1. Ga₄In₂PSb₅ (Pm, #6), neutral V_Ga center (site 4 of 4), supercell size: 24 atoms: DFT (PBEsol) density of states within about 0.4 eV of the Fermi level 0.330 states/eV per atom
2. CdPbTe₂ (R3̄m, #166), neutral Hᵢ center, supercell size: 28 atoms: DFT (PBEsol) density of states within about 0.4 eV of the Fermi level 0.151 states/eV per atom
3. FeNi2O4 (Fd-3m): DFT (PBEsol) (remark: doubtful) density of states within about 0.4 eV of the Fermi level 0.816 states/eV per atom
4. MoTa₃ (P4/mmm, #123): DFT-LDA density of states within about 0.4 eV of the Fermi level 1.021 states/eV per atom, energy of mixing from Mo and Ta in the Im-3m structure -73.16 meV/atom
5. TaWMoP3 (Cm), C substituting for P (next to 1 Mo, 3 Ta and 2 W), 16.7% C: DFT (PBEsol) density of states within about 0.4 eV of the Fermi level 0.375 states/eV per atom
6. SeTeZr (P3̄m1, #164), N_Se center, 1/8 substitution: PBE+D3(BJ) density of states within about 0.4 eV of the Fermi level 0.272 states/eV per atom
7. EuGe2-type calcium disilicide, Al_Si center, 1/18 substitution: DFT (PBE) density of states within about 0.4 eV of the Fermi level 0.202 states/eV per atom
8. Al₅Ni₂ (P6₃/mmc, #194): SCAN density of states within about 0.4 eV of the Fermi level 0.345 states/eV per atom